Compound	Symmetry	Case	Method	Remark	Result
alpha-quartz silicon(IV) oxide	P3₂21, #154	substitutional gold impurity at the silicon site (AuSi), spin magnetic moments of 2 and 1 μB in charge states +1 and 0, respectively	r²SCAN	this method missed its lab check	(0/+) defect level above the top of the valence band 0.37 eV; (0/+) defect level below the bottom of the conduction band 6.24 eV
Mo-substitutional Al in freestanding ML 2H-MoS₂	-	-	dielectric-dependent range-separated hybrid r2SCAN	such values missed their lab check	(0/+) defect level above the top of the valence band 0.33 eV; (0/+) defect level below the bottom of the conduction band 2.42 eV; vacuum-referenced (+1/0) charge transition level -6.32 eV; (-/0) defect level above the top of the valence band 1.55 eV; (-/0) defect level below the bottom of the conduction band 1.20 eV; vacuum-referenced (0/-1) charge transition level -5.11 eV